A Mn-for-Si substitution in 3C-SiC was studied in r²SCAN, where its d_min(Mn–C), q = +1 equals 1.91 angstrom, its off-center displacement of Mn (charge state +1) equals 0.01 angstrom, its d_min(Mn–C), q = 0 equals 1.95 angstrom, its off-center displacement of Mn (charge state 0) equals 0.01 angstrom, its d_min(Mn–C), q = -1 equals 2.00 angstrom and its off-center displacement of Mn (charge state -1) equals 0.00 angstrom.